Simulation summary

We ran CCSD(T)//ωB97X-D3(BJ) on the reaction of SiHBr3 with H2 to form SiH2Br2 and HBr in the gas phase (remark: the same calculation in ωB97M-V missed its lab check on activation energies; its basis overbinds saddles with such heavy atoms, so the barrier is probably too low) and found that its enthalpic barrier at 298 K from infinitely separated reactants along the singlet reaction path is 232.2 kJ mol⁻¹.